Simulation summary

With r²SCAN, we obtain for Rh₂PdSb (P4/mmm) a colour CIELAB (L*) of 84, a colour CIELAB (a*) of 1, a colour CIELAB (b*) of 1 and a colour CIELAB (C*) of 2.
With r²SCAN, we obtain for BaMnFeAs₂ (I4̄m2) a net moment of 0.00 μB/atom.
Calculations on La8IrAl2 (C2/m) with r²SCAN yield a plasma frequency of 2.39 eV, a rms Fermi velocity of 2.76 ×10⁵ m/s, a resistivity times mean free path of 25.2 ×10⁻¹⁶ Ω m², a lowest plasma frequency of 2.05 eV, a highest plasma frequency of 2.74 eV and a resistivity times mean free path along best axis of 20.2 ×10⁻¹⁶ Ω m².
Calculations on FrYS₄ (P4/nbm) with r2SCAN+rVV10 yield a hole mass (in the ab plane) of 0.34 m_e.
With r2SCAN+rVV10, we obtain for C4H6N6O5 (P21) a mean Bader basin volume (C) of 6.3 Å³, a mean Bader basin volume (H) of 4.9 Å³, a mean Bader basin volume (O) of 16.3 Å³ and a mean Bader basin volume (N) of 10.0 Å³.
Calculations on CoNb₂O₆ (cobalt(II) niobate) (Pbcn) with r2SCAN+U yield an electrons per atom (filled shells, Co 3d) of 7.1, a band centre from the valence band top (filled shells, Co 3d) of -2.42 eV, an electrons per atom (filled shells, Nb 4d) of 2.5, a band centre from the valence band top (filled shells, Nb 4d) of -4.35 eV, an electrons per atom (filled shells, O 2p) of 4.9 and a band centre from the valence band top (filled shells, O 2p) of -3.19 eV.
With r2SCAN+U, we obtain for BaMo2(P2O7)2 (C2/c) an electrons per atom (filled shells, O 2p) of 5.0 and a band centre from the valence band top (filled shells, O 2p) of -4.42 eV.
With r²SCAN, we obtain for LiThAsO (P4/nmm) a calculated least direct gap with spin-orbit coupling of 0.76 eV.